WNi4 in I4/m, No. 87 / DFT-PBEsol / energy of formation -0.13 eV per atom
LaPt2Si in R-3m, No. 166, +1% uniaxial strain parallel to [11-20] / DFT-PBEsol / density of states within about 0.2 eV of the Fermi level 0.443 states/eV per atom / mean Fermi velocity 6.292 10⁵ m/s / energy relative to the unstrained cell 0.765 meV/atom / uniaxial stress, positive in tension 1.340 GPa
Na3InF6 (sodium hexafluoroindate) in Fm-3m, No. 225, pressurized to 10 GPa / DFT-PBEsol / lowest optical phonon at the zone centre (negative if imaginary) -174.9 cm⁻¹
NbZrTaSe6 in P3m1 / DFT-PBE / volume 21.2 Å³ per atom
PbH2GeO4 in I-42d, No. 122, pressurized to 6 GPa / DFT-r2SCAN / calculated band gap 4.37 eV
LuBiO3 in I4/mcm, No. 140 / rSCAN / density of states within about 0.2 eV of the Fermi level 0.128 states/eV per atom
ordered CuIn0.5Ga0.5O2 in P-3m1, No. 164, pressurized to 3 GPa / DFT-PBEsol / volume 12.0 Å³ per atom
SnSiO4 in Cmmm, -0.5% uniaxial strain along [100] / MACE-MPA-0 (machine-learned potential) / energy relative to the unstrained cell 0.310 meV/atom / uniaxial stress, positive in tension -1.943 GPa